Computed values

Calculations on the point defect Feᵢ in MgSe₄Zn₃ in P4̄3m (chemically ordered alloy) with DD-RSH-CAM yield a closest iron–selenium distance, charge state +2 of 2.51 Å and a closest iron–selenium distance, charge state +1 of 2.39 Å.